{"formula": "NaAsSe2", "sg": "Cm, No. 8", "xc": "DFT-PBEsol", "mean separation ⟨d⟩ between sodium and its 6 closest neighbors [Å]": 2.907}